Calculated properties

| Crystal | Space group | Case | Functional | Calculated band gap [eV] |
|---|---|---|---|---|
| Zr₂PtGe | - | (010) thin film, approximately 8 Å thick, indexed in the ordered unit cell, with Ag on the outermost Pt sites | r2SCAN meta-GGA | 0.00 |
| HfB12 | Fm-3m | (001) surface, 11.0 Å film | DFT-LDA | 0.00 |
| Hf₂FeCu | No. 123 | (110)-oriented surface, 8.8 Å slab | r2SCAN meta-GGA | 0.00 |
| Ba₂CaMoO₆ | No. 12 | (010)-oriented surface, 11.7 Å slab | HSE12s+SOC | 3.60 |
| CdZn2S3 | R3m | (11-20) surface, 7.8 Å film | r2SCAN+D4 | 2.71 |
| AuCu₂Zn | - | (110) thin film, ~9 Å thick ({101} of the parent tetragonal lattice) | DFT (PBEsol) | 0.00 |
| Cs₂TlMnCl₆ | No. 225 | (110)-oriented surface, 11.2 Å slab | HSE06 hybrid DFT | 0.00 |
| ordered Mg₀.₅Cd₀.₅Te₀.₂₅S₀.₇₅ | No. 8 | - | HSE06 hybrid DFT | 2.08 |
| HfPd₂Ag | No. 123 | (110)-oriented surface, 7.2 Å slab | HSE12s | 0.00 |
| NiAu | - | (001) thin film, ~14 Å thick, outermost Au replaced by Pd | MS0 | 0.00 |
| Pb₃SnS₄ | No. 12 | (010)-oriented surface, 8.3 Å slab | HSE06 hybrid DFT | 1.76 |
| Au₂Cu₃ | No. 166 | (0001)-oriented surface, 7.1 Å slab | HSE06 hybrid DFT | 0.00 |